{"formula": "amorphous InGaZnO4 (cooled at 3 K/ps)", "case": "O atom (bonded to 2 In and 2 Zn at 1.97 to 2.18 Å), defect-free, quenched sample 3", "xc": "HSE06 on r2SCAN geometries", "remark": "such values missed their lab check; a learned potential made the glass", "¹⁷O quadrupole coupling constant (C_Q) [MHz]": -2.02}